Compound  Case  Functional  Remark  Result
amorphous InZnO_x (In/Zn = 2/1)  In atom (with a share of the trapped electrons; neighbours O at 2.05, 2.08 and 2.14 Å; nearest metal In at 2.78 Å; 5.04 Å from the defect) at interstitial H (charge -1; as a hydroxyl; nearest metals Zn at 2.4 Å, In at 2.5 Å, Zn at 2.8 Å, Zn at 2.8 Å and Zn at 2.9 Å)  r2SCAN  such values missed their lab check, which had only other elements; a learned potential made the glass; it may ionize in a larger cell; metals trap two of the electrons, and in HSE06 such forms are almost never as stable as charge +1; includes a lasting rearrangement of the glass  quadrupole coupling C_Q of ¹¹⁵In -200 MHz; field-gradient asymmetry η 0.88
amorphous 5:1:6 indium-gallium-zinc oxide  In atom (bonded to 5 O; 3.82 Å from the defect) at an O vacancy with one H 2.5 Å away (charge -1; as H on metal; the missing O was bonded to 2 In and 2 Zn; the metals nearest to the vacant site are In at 1.6 Å, In at 1.9 Å, In at 2.5 Å, Zn at 2.5 Å and Zn at 2.8 Å)  HSE06 on r2SCAN geometries  such values missed their lab check, which had only other elements; a learned potential made the glass; it may ionize in a larger cell; metals trap two of the electrons, and in HSE06 such forms are almost never as stable as charge +1; includes a lasting rearrangement of the glass  quadrupole coupling C_Q of ¹¹⁵In 246 MHz